TaCo4Al (space group P-3m1), spins alternating (11-20) planes / PBE (remark: doubtful) / magnetic moment: 0.04 μB per atom
8H-zinc sulfide, biaxially strained by -4.5% in the (0001) plane, cell otherwise fixed / GLLB-SC / calculated band gap: 4.04 eV; vs observed: unstrained ZnS (8H, P63mc): band gap = 3.83 eV